{"formula": "Rb2LiLaCl6", "sg": "P21/c", "xc": "r2SCAN+rVV10", "B_0 [GPa]": 24}